We ran ωB97M-V/C-PCM//B3LYP-D4 on the Si-Si bond of Si(OH)-Si at a corner of an H-terminated ten-atom silicon cluster (a (111) surface model), oxidized by H$_2$O$_2$ in the presence of NH$_3$ in water (3 further explicit waters, etchant at 1 mol/L, its parts already together, multistep oxidation) (remark: this method missed its lab check; no saddle was found, so a constrained structure stands in for it; in ωB97M-V/SMD it lies below a neighboring minimum, so is no barrier from that side) and found that its G(TS2) − G(separated reactants) for the Si–Si bond-breaking step at 25 °C is 56.6 kJ mol⁻¹.
When Al–As bond cleavage in Al(OH)$_2$(H$_2$O)-AsH$_2$ (a cluster model of AlAs) by OH⁻ in aqueous solution (3 further explicit waters, etchant at 1 mol/L, hydrolysis) is calculated with LC-ωPBE-D3(BJ)/SMD//B3LYP-D4 (remark: this method missed its lab check; in ωB97M-V/SMD it lies below a neighboring minimum, so is no barrier from that side; includes the metal's uptake of water; the metal may hold too few waters), the ΔG(separated reactants → TS2) at 25 °C (H transfer) is -49.4 kJ mol⁻¹.
We ran ωB97M-V/C-PCM//B3LYP-D4 on the oxidation of the Si-C bond of Si(OH)F$_2$-CH$_3$, a molecular model of low-k SiOCH, by H$_2$O$_2$ with added F⁻ ion in aqueous solution (3 further explicit waters, etchant at 1 mol/L, its parts already together, multistep oxidation) (remark: this method missed its lab check; probably too high, as this functional overestimates saddles with a long O-O bond) and found that its relative free energy of the second TS (reference: separated reactants), C–O bond forming as the Si–C and O–O bonds break, with transfer of H, 25 °C is 128.5 kJ mol⁻¹.
We ran ωB97M-V/C-PCM//B3LYP-D4 on the oxidation of the Ge-Ge bond in the GeH(GeH$_3$)(OH)-GeH$_3$ cluster (a model for germanium) by CH3C(O)OOH in the presence of HF in aqueous medium (3 further explicit waters, etchant at 1 mol/L, its parts already together, multistep oxidation) (remark: this method missed its lab check; probably too high, as this functional overestimates saddles with a long O-O bond) and found that its G(TS2) − G(separated reactants), 2 Ge–O bonds form, Ge–Ge breaks, O–O breaks, 25 °C is 120.0 kJ mol⁻¹.